Computed values

Si(100)-(2×1):H with H–Si–Si–H dimers, N atom (in N2, which has no bond to the surface; bonded to N; one of 2 alike) of reacted N2O (split into N2 (with no bond to the surface) and O (on Si)), adsorbate coverage of 0.85 per nm² / PBEsol ΔSCF on r²SCAN+rVV10 geometries (remark: not checked against measurements; other products may be lower; less sure, as electrons probably drifted into a level that the hole pulls down; a charge-transfer final state, so the main line may lie higher) / N 1s binding energy shift relative to N bonded to N in gas-phase N2O -2.60 eV
clean (0001) surface of ruthenium, reaction [C2H2N3]H* + Hf(NMe2)4 → [C2H2N3]Hf(NMe2)3* + HNMe2 (Hf(NMe2)4 = tetrakis(dimethylamido)hafnium) at a full inhibitor layer of 1,2,4-triazole (bound by triazole → C2H3N3*; 3.8 per nm²), less one molecule per cell,, slab cell with a surface area of 1.57 nm² / rev-vdW-DF2//r²SCAN+rVV10 (remark: not checked against measurements; the separated products may be too high) / reaction energy to the fully separated products, referenced to the separated reactants -1.35 eV
a-Al2O3/a-SiO2 stack, O atom (bonded to 1 H at 1.00 Å and 2 Al at 1.77 to 1.80 Å; bonded to the added H; 1.2 Å into the amorphous Al2O3 from the interface) at interstitial H (charge +1; 0.4 Å into the amorphous Al2O3 from the interface) in a stack / r²SCAN ΔSCF on HSE06 geometries (remark: atoms' shifts narrowly missed their lab check; one small model of the interface) / oxygen 1s binding energy minus its average over the interior of the amorphous Al2O3 lacking the defect 2.63 eV
tetragonal P4mm BaTiO3(001) slab between two Co-terminated CoAl(001) contacts held at the same potential, 16 cation planes thick, ending in TiO2 below and BaO above, CsCl-type CoAl strained to fit the film, abrupt single-domain model, at the top electrode / PBEsol on r²SCAN+rVV10 geometries (remark: the same calculation in r2SCAN+rVV10 missed its lab check; carriers spilled into the film in r2SCAN+rVV10, so barriers and fields reflect a pinned band edge, not the interface; sensitive to spin; includes any change in the interface's bonding) / ΔΦ_B for electrons (P away from electrode − P toward electrode) 0.58 eV
amorphous In-Ga-Zn-O (In:Ga:Zn = 5:1:6), O atom (bonded to 3 In and 1 Zn; 3.74 Å from the defect) at an O vacancy holding one H (charge +1; as H on metal; the missing O was bonded to 3 In; nearest metals In at 2.1 Å, In at 2.3 Å, In at 2.6 Å, In at 2.9 Å and In at 3.3 Å) / HSE06 on r²SCAN geometries (remark: such values missed their lab check; a learned potential made the glass; the sign means little, as η is near 1) / ¹⁷O NMR quadrupolar coupling parameter C_Q -2.14 MHz
vitreous GeO2, reaction Ge-O + H2 → Ge-H + H-O of one molecule with one Ge-O bond, lowest value found among bonds of this type / r²SCAN on r²SCAN+rVV10 geometries (remark: the same calculation in r2SCAN+rVV10 missed its lab check on reaction energies; a learned potential made the glass; reducing the cations instead may be far more favourable) / energy of reaction from the separated gas molecule and glass, negative when energetically favored -0.67 eV
tungsten (W) [Im-3m, cubic], foreign Cu atom on the (110) crystal face, (5 4 -1) vicinal without reconstruction, 11.6 Å wide terraces separated by steps running along [1-11], Cu–Cu spacing 8.2 Å parallel to the steps / RPBE on rescaled PBEsol geometries (remark: not checked against measurements) / step-edge binding energy E_b (most favourable terrace site to most favourable step site, positive for attraction to the step) 0.40 eV / change in step formation energy per unit length when Cu moves from a terrace site to a step site -48 meV/Å / log10 of the step-to-terrace site occupancy ratio (most stable site of each, dilute Boltzmann estimate at 25 °C) 6.8 / log10 of the step-to-terrace site occupancy ratio (most stable site of each, dilute Boltzmann estimate at 200 °C) 4.3 / log10 of the step-to-terrace site occupancy ratio (most stable site of each, dilute Boltzmann estimate at 400 °C) 3.0
H_i near the SiO2/GaN interfaces (polar faces of GaN), 3.4 Å into the amorphous SiO2 from interface 2, the N face, (000-1), of GaN against SiO2, bonded to 1 O at charge +1, bonded to 1 Ga at charge -1, Fermi level at the VBM of GaN, against H2 molecules / HISS (remark: one site in one model; not checked against measurements) / E_f (q = +1) -3.33 eV
tantalum disilicide (TaSi2) [P6_222, hexagonal], Ge_Si at the (0001) stacking fault, rigid-body shift (1/6)[2-1-10] / DFT (r2SCAN) (remark: not checked against measurements) / E_seg at the site nearest the fault plane, negative for binding -0.044 eV / ΔE_seg (most favorable site near the fault, negative = segregation favored) -0.071 eV / Δγ per 1% of sites (dilute random solution estimate) 0.3 mJ/m²
the aqueous equilibrium [TiO(H3PO4)(H2O)4]²⁺ ⇌ [TiO(H2PO4)(H2O)4]⁺ + H⁺, ligand, in any protonation state: phosphate / ωB97M-V/SMD//B3LYP-D4 with no outer waters and a literature proton hydration energy (remark: this method missed its lab check; the method's mean absolute error on like measurements is 4.1 log units) / acid dissociation exponent at 25 °C -7.9 / standard reaction Gibbs energy at 25 °C -45.3 kJ/mol
gas-phase DEA reaction CrS3 + e⁻ → CrS2⁻ + S / CCSD(T)//ωB97X-D3(BJ) (remark: not checked against measurements; some of this molecule's thresholds have a large triples correction) / 0 K thermochemical threshold energy 0.00 eV
surface reaction CH3CNCH* → CH3CNC* + H* on the Ni-terminated δ-Ni2Si(100) surface (axes b < a < c) / rev-vdW-DF2 (remark: not checked against measurements) / reaction energy E_rxn, non-interacting separate adsorbates 0.18 eV
aqueous oxidation of the Si-H bond of SiH-H on an edge of a ten-atom cage cut from silicon and capped with H, as on a (100) face (a cluster model of silicon) by H2O2, extra explicit H2O: 3, etchant: 1 mol/L, reaction type: multistep oxidation / r²SCAN-D4/SMD//B3LYP-D4 (remark: this method missed its lab check; the change with temperature is unreliable) / log₁₀(k_TST/s⁻¹) per bond (80 °C, [etchant] = 1 M) -2.6
BPSG oxide with atomic ratios B/Si = 3/14 and P/Si = 2/14 (simulation cell Si28B6P4O75), reaction P-O + NH3 → P-NH2 + H-O of one molecule with one P-O bond, local geometry of one 1.56 Å bond selected for an energetically low transition state: target P linked to 4 O, outgoing O to 1 B and 1 P at 110° relative to the reacting bond / r²SCAN+rVV10 (remark: the glass is a bond-switching model; other bonds change too; the highest of 2 saddles; includes a lasting rearrangement of the glass) / transition-state ΔZPE with respect to the free molecule and the bare glass -0.02 eV
Pca2₁ Hf0.5Zr0.5O2 with 12.5% Cr on cation sites, compensated by vacancies on 3.12% of O sites, stress-free, Hf14Zr14Cr4O62 SQS supercell, one configuration / DFT (LDA) / mean strain-clamped static permittivity, electronic plus ionic 23.1 / static k value along the long a-axis at fixed strain 19.9 / static dielectric constant along b at fixed strain 23.9 / ε_c at fixed strain (static, polar axis) 25.6
Cu2O(100) with 5.6 bridging OH per 100 Å² (model for the native oxide on copper), reaction O-H* + Hf(NMe2)4 → O-Hf(NMe2)3* + HNMe2 (Hf(NMe2)4 = tetrakis(dimethylamido)hafnium) at a full inhibitor layer of aniline (bound by aniline + OH* → C6H6N* + H2O; 4.2 per nm²), less one molecule per cell,, surface cell area 1.43 nm², p = 10 Pa / transition-state theory on optB88-vdW//r²SCAN+rVV10 (remark: not checked against measurements; with estimated vibrations) / log₁₀ of the net reaction rate per surface site (s⁻¹) at 150 °C, side reactions ignored -11.9 / log₁₀ of the net reaction rate per surface site (s⁻¹) at 250 °C, side reactions ignored -10.9 / log₁₀ of the net reaction rate per surface site (s⁻¹) at 350 °C, side reactions ignored -10.2
the reaction CH3O* → HCHO* + H* on Al/Ir-terminated IrAl(110) / rev-vdW-DF2 (remark: this method missed its lab check) / E_TS − E_IS, with the adsorbed reactant as initial state 0.95 eV
vacuum-separated HfO2 (210) slab containing 7 cation planes and constructed from the antipolar orthorhombic structure (space group Pbca), clean slab, indexed to a 10.0 × 5.2 × 5.0 Å bulk cell / r²SCAN+rVV10 (remark: not checked against measurements) / average Bader charge on the cations of cation plane 1, counting from the surface of higher vacuum energy 2.58 e / average Bader charge on the cations of cation plane 2, counting from the surface of higher vacuum energy 2.65 e / average Bader charge on the cations of cation plane 3, counting from the surface of higher vacuum energy 2.66 e / average Bader charge on the cations of cation plane 4, counting from the surface of higher vacuum energy 2.66 e / average Bader charge on the cations of cation plane 5, counting from the surface of higher vacuum energy 2.66 e / average Bader charge on the cations of cation plane 6, counting from the surface of higher vacuum energy 2.65 e
otherwise clean (2×1)-Si(001) with a lone P atom right below the active site, reaction H* + H* → H2(g) (recombinative desorption) at the two atoms of one dimer (Si-H and Si-H), lateral cell area of 2.36 nm² / r²SCAN+rVV10 (remark: this method missed its lab check on barriers) / reaction barrier 2.65 eV / reverse barrier from the adsorbed products 0.56 eV
isolated slab with 10 metal-atom layers built from bulk ferroelectric Pca21 ZrO2 in the (111) orientation, polarization along c, 1 F⁻ adsorbed on the positive surface and 1 O replaced by F on the negative surface per 46 Å² cell / r²SCAN+rVV10 (remark: not checked against measurements) / ⟨M–F⟩ bond length of 2-coordinated F at the negative polar (P⁻) termination 2.19 Å / mean Bader charge on F atoms coordinated to 2 cations on the negatively poled surface -0.79 e / ⟨M–O⟩ bond length of 2-coordinated O at the negative polar (P⁻) termination 2.00 Å / mean Bader charge on O atoms coordinated to 2 cations on the negatively poled surface -1.27 e / ⟨M–O⟩ bond length of 3-coordinated O at the negative polar (P⁻) termination 2.16 Å / mean Bader charge on O atoms coordinated to 3 cations on the negatively poled surface -1.33 e
Ir(211) surface step from IrO(acac)* to Ir(acac)* + O*, acac: acetylacetonate / harmonic transition-state theory on optB88-vdW//rev-vdW-DF2 (remark: the same calculation in rev-vdW-DF2 missed its lab check on barriers; the barrier may be too low, as DFT didn't follow the whole path) / log10 k_fwd (s⁻¹) at 200 °C 7.3 / log10 k_fwd (s⁻¹) at 300 °C 8.4 / log10 k_fwd (s⁻¹) at 400 °C 9.1 / base-10 logarithm of the per-site reverse rate constant in s⁻¹ at 300 °C and unit coverages 5.0
gas-phase reaction SeHF → Se + HF / ωB97M(2)//PBE0-D3(BJ) (remark: not checked against measurements; the products need a change of spin) / enthalpy of activation at 298 K (one step) 205.0 kJ/mol
4H-SiC(0001), with one OH on each top Si atom, ordered monolayer of the aminosilane C22H49NSi (O-H* + R-SiMe2(NMe2) → O-SiMe2R* + HNMe2, R = octadecyl), packing density 2.44 molecules/nm², 1 per supercell / BEEF-vdW on rev-vdW-DF2 geometries (remark: this kind of calculation missed its lab check; on the hexagonally stacked one of this polytype's two terraces; such changes were mostly too negative) / surface-dipole contribution to the work function change on coating (vacuum-level step, no band bending) -0.17 eV
amorphous InGaZnO4, O atom (bonded to 1 Ga and 3 Zn; 2.85 Å from the defect) at an O vacancy (charge +2; the missing O was bonded to 3 In and 1 Ga; nearest metals In at 2.2 Å, Ga at 2.4 Å, In at 2.4 Å, In at 2.6 Å and Ga at 3.4 Å) / DFT (r2SCAN) (remark: such values missed their lab check; a learned potential made the glass) / ¹⁷O NMR quadrupolar coupling parameter C_Q -4.42 MHz / asymmetry parameter η of the electric field gradient tensor 0.60